Simulation summary

crystal  space group  theory  result
Ni2Si3  #194  DFT-LDA  E_f -0.50 eV atom⁻¹
Mo2VNb5  #5  r2SCAN meta-GGA  shortest Mo–neighbor distance in the first coordination shell 2.687 Å; maximum first-shell bond length around molybdenum 3.334 Å